| Crystal | Symmetry | System | Theory | Remark | Surface energy [J m-2] |
|---|---|---|---|---|---|
| tetragonal LiNiRhSb | No. 129 | (100) surface plane, spin polarisation off | DFT-PBEsol | - | 1.16 |
| hexagonal YZrB4 | No. 191 | (0001) surface plane | DFT (r2SCAN) | - | 2.84 |
| LiGaGe2Si5As2 | P21/m | (001) surface | r2SCAN+rVV10 | - | 0.39 |
| tetragonal Ga4SnSb3 | No. 121 | (116) surface plane | DFT (r2SCAN) | - | 0.67 |
| orthorhombic ThCu5Sn | No. 62 | (101) surface plane | r2SCAN+rVV10 | - | 1.67 |
| rhombohedral Ga2BP3N8 | No. 146 | (11-20) surface plane | DFT (r2SCAN) | - | 1.85 |
| SiSe2 | I-42d | (100) surface | r2SCAN+rVV10 | - | 0.81 |
| cubic ErMgHg2 | No. 225 | (111) surface plane | DFT (r2SCAN) | - | 1.04 |
| hexagonal Ti6Si2B | No. 189 | (11-20) surface plane | DFT (r2SCAN) | - | 2.40 |
| monoclinic Na2BiNbO6 | No. 14 | (101) surface plane | DFT (r2SCAN) | - | 0.79 |
| hexagonal Mg3As2I12 | No. 177 | (10-11) surface plane | DFT (r2SCAN) | - | 0.05 |
| Li2AuSn | F-43m | (331) surface | DFT (r2SCAN) | - | 0.74 |
| monoclinic TlBaLaSi3O9 | No. 9 | (10-1) surface plane | DFT (r2SCAN) | may be polar | 0.81 |
| Rb2CdSiTe4 | C2 | (100) surface | r2SCAN+rVV10 | - | 0.26 |
| hexagonal SrSi4O9 | No. 188 | (11-20) surface plane | DFT (r2SCAN) | - | 1.59 |
| SiB4CP4 | R3m | (10-11) surface | DFT (r2SCAN) | may be polar | 2.30 |